Simulation summary

r2SCAN predicts that MnGe7SeTe7 (#8) has a mean Mn-site bond distance (CN = 6) of 2.945 Å.
r2SCAN predicts that Mg2ZrMnN4 (#10) has a mean Mn-site bond distance (CN = 6) of 2.094 Å.
PBEsol gives MnGe3SSe3 (#8) (remark: not the ground state) a mean Mn-site bond distance (CN = 6) of 2.660 Å.
PBEsol predicts that MnWSe4 (#13) has a mean Mn-site bond distance (CN = 6) of 2.386 Å.
PBEsol gives Mn2Ge4SeTe5 (#12) (remark: not the ground state) a mean Mn-site bond distance (CN = 6) of 2.818 Å.